Simulation summary

CoSn, thin (10$\bar{1}$0)-oriented layer, about 10 Å thick, with Si for the outermost Sn
functional: HSE06
remark: doubtful
work function: 4.6 eV

CsBrClF (No. 186)
functional: SevenNet-l3i5+D3(BJ) (machine-learned potential)
formation energy: -1.6 eV per atom

SrLaZn$_{2}$Si$_{2}$(11$\bar{2}$0) surface (No. 164), 10.5 Å film
functional: r2SCAN
mean distance to the nearest neighbour: 2.660 Å
distance between the film's outermost nuclei: 8.699 Å
shortest distance between two atoms: 2.347 Å

Ag$_{3}$CuIn(100) surface (No. 62), 10.5 Å film
functional: HSE06
computed band gap: 0.0 eV

ScPtIn2 (I4/mmm)
functional: SevenNet-0 (machine-learned potential)
remark: doubtful: it relaxed to a cell whose proportions differ from the given one's by over 8%
elastic constant C44: 12.62 GPa
Poisson's ratio (Hill average): 0.387
longitudinal speed of sound in a polycrystal: 3.222 km/s
transverse speed of sound in a polycrystal: 1.382 km/s
elastic Debye temperature: 167.7 K

ordered ZrS$_{0.4}$Se$_{1.6}$ (No. 2), S-site As ($\mathrm{As_{S}}$), 1 in 4
functional: BEEF-vdW
computed widest gap near the Fermi level: 0.240 eV
computed gap between filled and empty levels: 0.000 eV

Ca$_{3}$AsP$_{2}$ (No. 189), neutral vacancy on the P sublattice ($\mathrm{V_{P}}$), 36-atom cell, from the pure elements
functional: PET-OMat-S (machine-learned potential)
formation energy: 1.8 eV

KNa$_{2}$CrO$_{4}$(100) surface (No. 121), 14.4 Å film
functional: r2SCAN+rVV10
remark: doubtful: it includes the strain energy of another functional's geometry
surface energy: 0.6 J/m²